First-principles data

Within r2SCAN meta-GGA, monoclinic Sn₄Cu₅ in C2/m is found to have an E_f of 0.03 eV atom⁻¹.